Na2MgPO4F in Pbcn, orthorhombic | r2SCAN | hole effective mass along the c axis: 18 m_0 | a-axis hole mass mh,a: 24 m_0 | effective hole mass parallel to b: 24 m_0
USiAsO in Pmmn | r2SCAN | ωp: 3.14 eV | √⟨v_F²⟩: 4.86 ×10⁵ m/s | electrical resistivity times electron MFP: 26.2 ×10⁻¹⁶ Ω m² | smallest principal plasma frequency: 0.38 eV | largest principal plasma frequency: 4.23 eV | resistivity–mean free path product along the best axis: 13.7 ×10⁻¹⁶ Ω m²
Ga3Au3Y in P2_1/m, monoclinic | r2SCAN | ε″ (interband, 3 eV): 15 | ε″ (interband, 5 eV): 6.2
TlCsI4 in P2_1/c, monoclinic | r2SCAN+rVV10 | hole effective mass along the c axis: 0.50 m_0 | effective hole mass parallel to b: 7.6 m_0